{"compound": "4H-silicon carbide", "system": "nearest-neighbor C_{i}–O_{i} pair, 4H polytype, charge +2, Cs symmetry, local vibrational mode: the 5th highest of 6 found about its light atoms, mostly of atoms other than the defect's C and O, in a phonon gap", "method": "r2SCAN meta-GGA", "remark": "further local modes may be missing", "modal kinetic energy fraction (one C at 1.39 Å from the defect C)": 0.38, "kinetic energy fraction of the mode localized on a Si atom near the defect": 0.08, "kinetic energy fraction of the mode localized on a C atom near the defect": 0.07, "modal kinetic energy fraction (one C at 1.43 Å from the defect C)": 0.06, "fraction of the mode's kinetic energy on a Si atom 1.74 Å from the defect's O atom": 0.03}
{"compound": "HfZrO4", "space_group": "Pc", "system": "Si on Hf's site next to a vacancy of Zr, polar orthorhombic phase, Hf and Zr in alternate (001) planes, charge -4, C1 symmetry, local vibrational mode: the 4th highest of 4, mostly of atoms other than the defect's Si", "method": "r2SCAN meta-GGA", "remark": "may lie within the host's longitudinal optical band", "kinetic energy fraction of the mode localized on an O atom near the defect": 0.30, "normalized kinetic energy distribution (KED) weight in the mode for a neighboring O atom 1.67 Å away from the defect's Si": 0.21, "normalized kinetic energy distribution (KED) weight in the mode for a neighboring O atom 1.68 Å away from the defect's Si": 0.14, "fraction of the mode's kinetic energy localized on the defect's Si atom": 0.09, "normalized kinetic energy distribution (KED) weight in the mode for a neighboring O atom 1.63 Å away from the defect's Si": 0.02}
{"compound": "IGZO (InGaZnO4)", "space_group": "P2/m", "system": "nearest-neighbor V_{Zn}–H_{i} pair, Ga and Zn ordered in rows, charge -1, Cs symmetry, local vibrational mode: the 2nd highest of 3, a bend or wag of H across its bond to O", "method": "r2SCAN meta-GGA", "fraction of the mode's kinetic energy localized on the defect's H atom": 0.84, "normalized kinetic energy distribution (KED) weight in the mode for a neighboring O atom 0.98 Å away from the defect's H": 0.08}
{"compound": "wurtzite ZnO", "space_group": "P63mc", "system": "P on Zn's site, charge +3, C3v symmetry, local vibrational mode: the 3rd highest of 3 found about its light atoms, mostly of atoms other than the defect's P", "method": "r2SCAN meta-GGA", "remark": "further local modes may be missing", "fraction of the mode's kinetic energy on an O atom 1.57 Å from the defect's P (largest fraction among 4 such atoms)": 0.27, "mode kinetic energy fraction on O at 1.57 Å from the defect P atom (2nd highest value among 4 such neighbors)": 0.25, "fractional contribution to the mode's kinetic energy from the 3rd largest contributor of 4 oxygen atoms 1.57 Å from the defect's phosphorus": 0.24, "weight in the mode's kinetic energy distribution (KED) of a single O at 1.57 Å from the defect P, 4th highest of 4 such atoms": 0.23}
{"compound": "monoclinic hafnium oxide", "system": "nearest-neighbor Si_{Hf}–Zr_{Hf} pair, charge 0, C1 symmetry, local vibrational mode: the highest of 2, mainly a stretch of O-Si", "method": "r2SCAN meta-GGA", "remark": "the structure may be metastable in r2SCAN", "normalized kinetic energy distribution (KED) weight in the mode for a neighboring O atom 1.64 Å away from the defect's Si": 0.74, "fraction of the mode's kinetic energy localized on the defect's Si atom": 0.17, "normalized kinetic energy distribution (KED) weight in the mode for a neighboring O atom 1.72 Å away from the defect's Si": 0.04}
{"compound": "zinc-blende indium phosphide", "space_group": "F-43m", "system": "nearest-neighbor P_{In}–Si_{In} pair, charge +1, Cs symmetry, local vibrational mode: the highest of 10 found about its light atoms, mainly a stretch of P-Si", "method": "r2SCAN meta-GGA", "remark": "the defect has a further local mode, which wasn't calculated; further local modes may be missing", "fraction of the mode's kinetic energy localized on the defect's Si atom": 0.56, "fraction of the mode's kinetic energy on a P atom 2.21 Å from the defect's Si atom": 0.39, "fraction of the mode's kinetic energy on a P atom 2.29 Å from the defect's Si atom": 0.03, "tilt of the defect Si atom's oscillation direction away from ⟨111⟩ [°]": 12}
{"compound": "β-silicon nitride", "system": "nearest-neighbor Mg_{Si}–H_{i} pair, charge 0, Cs symmetry, local vibrational mode: the 2nd highest of 3 found about its light atoms, a bend or wag of H across its bond to N", "method": "r2SCAN meta-GGA", "remark": "may lie within the host's longitudinal optical band", "fraction of the mode's kinetic energy localized on the defect's H atom": 0.67, "normalized kinetic energy distribution (KED) weight in the mode for a neighboring N atom 1.03 Å away from the defect's H": 0.17, "polar angle θ of the displacement relative to c (defect H) [°]": 1}
{"compound": "alpha-quartz silica", "space_group": "P3221", "system": "nearest-neighbor C_{O}–Ge_{Si} pair, charge -2, C1 symmetry, local vibrational mode: the only one, in a phonon gap", "method": "r2SCAN meta-GGA", "fraction of the mode's kinetic energy localized on the defect's C atom": 0.50, "fractional contribution of a nearby oxygen atom to the kinetic energy of the mode (greater of 2 such contributions)": 0.15, "fractional contribution of a nearby oxygen atom to the kinetic energy of the mode (lesser of 2 such contributions)": 0.10, "kinetic energy fraction of the mode localized on a Si atom near the defect": 0.08, "fraction of the mode's kinetic energy on a Si atom 1.79 Å from the defect's C atom": 0.05, "polar angle θ of the displacement relative to c (defect C) [°]": 79}
{"compound": "α-Al2O3", "space_group": "R-3c", "system": "interstitial H next to interstitial H, charge 0, Ci symmetry, local vibrational mode: the 5th highest of 5, mainly a rattling of the whole H2 molecule", "method": "r2SCAN meta-GGA", "E_kin(atom)/E_kin(mode) for the other of the two H atoms in the defect": 0.46, "proportion of the vibrational mode's kinetic energy carried by one atom of the defect's hydrogen pair": 0.46, "angle between the c axis and the displacement of the other of the two H atoms in the defect [°]": 77}
{"compound": "diamond cubic silicon", "space_group": "Fd-3m", "system": "nearest-neighbor C_{i}–O_{i} pair, charge 0, Cs symmetry, local vibrational mode: the 2nd highest of 5", "method": "r2SCAN meta-GGA", "fraction of the mode's kinetic energy localized on the defect's C atom": 0.72, "fraction of the mode's kinetic energy on a Si atom 1.76 Å from the defect's C atom": 0.18, "fraction of the mode's kinetic energy on a Si atom 1.78 Å from the defect's C atom": 0.09, "tilt of the defect C atom's oscillation direction away from ⟨100⟩ [°]": 21}
{"compound": "diamond-cubic germanium", "system": "nearest-neighbor H_{i}–O_{i} pair, at the measured lattice, charge +1, C2 symmetry, local vibrational mode: the 5th highest of 5", "method": "r2SCAN meta-GGA", "fraction of the mode's kinetic energy localized on the defect's H atom": 0.39, "mode kinetic energy fraction on the top contributor of 4 nearby Ge atoms": 0.12, "normalized kinetic energy distribution (KED) weight of the Ge atom contributing 2nd most to the mode out of 4 nearby": 0.12, "mode kinetic energy fraction on the 3rd-largest contributor of 4 nearby Ge atoms": 0.06, "normalized kinetic energy distribution (KED) weight of the Ge atom contributing 4th most to the mode out of 4 nearby": 0.06, "higher of the kinetic energy distribution (KED) fractions for the 2 germanium atoms 1.90 Å from the defect's oxygen": 0.03}
{"compound": "α-gallium nitride", "system": "N_{i} center, charge -1, Cs symmetry, local vibrational mode: the 4th highest of 5, in a phonon gap", "method": "r2SCAN meta-GGA", "fraction of the mode's kinetic energy localized on the defect's N atom": 0.35, "fraction of the mode's kinetic energy on one N atom 1.45 Å from the defect N atom": 0.18, "kinetic energy fraction of the mode localized on a N atom near the defect": 0.10, "higher of the kinetic energy distribution (KED) fractions for the 2 gallium atoms 1.84 Å from the defect's nitrogen": 0.06, "fraction of the mode's kinetic energy on a Ga atom 1.84 Å from the defect's N atom (smaller fraction of 2 such atoms)": 0.06, "kinetic energy fraction of the mode localized on a Ga atom near the defect": 0.06}